| compound | symmetry | case | method | remark | result |
|---|---|---|---|---|---|
| Cu | Fm-3m | free-standing 1.24 nm thick (111) film, 6 atomic layers, with 9 N atoms/nm² adsorbed in an ordered layer on the top face, 300 K, current along [10-1], by projection on atomic spheres | r2SCAN | the adsorbed layer is unstable against desorbing as molecules | proportion of the total ballistic conductance G_bal in the nitrogen adlayer 9.8 %; ballistic conductance projected onto layer 1 from the top, normalized to the total 16.1 %; ballistic conductance projected onto layer 2 from the top, normalized to the total 12.6 %; ballistic conductance projected onto layer 3 from the top, normalized to the total 15.9 %; ballistic conductance projected onto layer 4 from the top, normalized to the total 15.6 %; ballistic conductance projected onto layer 5 from the top, normalized to the total 15.0 % |
| hydrogenated amorphous silicon carbide (SiC:H) with 42% H (modelled as Si40C44H60) | - | reaction Si-CH3 + H2 → Si-H + CH4 of one molecule with one Si-CH3 bond, at one 1.86 Å bond picked as typical, with the attacked Si bonded to 4 C, and the leaving C to 3 H and 1 Si at angles of 107°, 113° and 114° to the bond | transition-state theory on r2SCAN+rVV10 | not checked against measurements; the glass is a bond-switching model; other bonds change too; no tunnelling or back reaction | decadic logarithm of the kinetic prefactor in s⁻¹ with the zero-point vibrational term at 900 °C 11.2 |
| gaseous Sn(OEt) | - | name: ethoxotin | ωB97M-V//ωB97X-D3(BJ) | - | Sn 5p character of the orbital vacated on vertical ionization 94 %; rms radius of the hole orbital for vertical ionization 1.9 Å |
| surface reaction BBB* → B2* + B* on the Ni-terminated δ-Ni2Si(100) surface (axes b < a < c) | - | - | harmonic transition-state theory on rev-vdW-DF2 | this method missed its lab check on barriers; the saddle has no imaginary mode on a rigid slab; the surface itself rearranges | decadic logarithm of the forward rate coefficient in s⁻¹ at 200 °C 5.9; decadic logarithm of the forward rate coefficient in s⁻¹ at 300 °C 7.1; decadic logarithm of the forward rate coefficient in s⁻¹ at 400 °C 8.0; log10 of the backward rate constant in site⁻¹ s⁻¹ at 300 °C and unit coverages 12.0 |
| formation of [AlCl2]⁻ together with rearranged [NSi2H6]⁺ by electron impact on AlCl2(NSi2H6)(g) | - | - | PBE0-D3(BJ)//ωB97X-D3(BJ) | not checked against measurements | thermodynamic threshold energy at 0 K 8.21 eV |
| SiCH3* on Si-terminated CoSi2(111) | - | - | optB88-vdW//rev-vdW-DF2 | the same calculation in rev-vdW-DF2 missed its lab check | energy of formation from CH4(g), SiH4(g) and H2(g) -0.32 eV |
| intermediate in the aqueous cleavage of the Ge-Ge bond of GeH2F-GeH3 (a cluster model of germanium) by HF | - | 3 further explicit waters, etchant at 1 mol/L, associative path; at this point: adduct | ωB97M-V/SMD//B3LYP-D4 | - | Ge-Ge Wiberg bond order (bond to the leaving group) 0.97; partial charge on the central Ge from IAO population analysis 0.74 e; IAO atomic charge on the departing Ge atom 0.25 e |
| low-density amorphous structure of InGaZnO4 at 5.24 grams per cubic centimetre | - | O atom (bonded to 3 Ga; to 3 Ga and 1 Zn without the defect; 1.67 Å from the defect) at interstitial H (charge -1; as a hydroxyl; nearest metals In at 2.6 Å, In at 2.6 Å, Ga at 2.7 Å, Ga at 2.8 Å and In at 2.8 Å) | LAK on r2SCAN geometries | such values missed their lab check; a learned potential made the glass; metals trap two of the electrons, and in HSE06 such forms are almost never as stable as charge +1 | C_Q (e²qQ/h) of ¹⁷O -2.92 MHz |